Compound & Space group & Case & Theory & Thermoelectric power from the band structure alone for 10¹⁹ holes/cm³ at 300 K [μV K⁻¹] & Transport effective mass at a hole density of 10¹⁹ cm⁻³ and 300 K [m₀] & N$_{v}$*K* (p-type, 10¹⁹ cm⁻³, 300 K) & Maximum p-type power factor at 300 K (τ = 10 fs) [μW/(cm K²)] & (S²σ)_max for hole doping along the highest-PF axis (CRTA, τ = 10 fs, T = 300 K) [μW/(cm K²)] & Thermoelectric power factor (PF) anisotropy ratio, best/worst axis, with hole doping optimised for the best axis (T = 300 K) \\
\hline
bismuth indium telluride (Bi$_{3}$InTe$_{6}$) & R3m, rhombohedral & temperature: 300, bands: hse06, doping: 19 & Boltzmann transport at a constant relaxation time (r²SCAN's bands fitted to HSE06's, with spin-orbit coupling) & 119 & 0.30 & 1.3 & 2.1 & 2.6 & 2.5 \\
K5AuI4 & I4/mmm & temperature: 300, bands: hse06, doping: 19 & Boltzmann transport at a constant relaxation time (r²SCAN's bands fitted to HSE06's, with spin-orbit coupling) & 473 & 5.77 & 0.6 & 5.3 & 8.0 & 1000 \\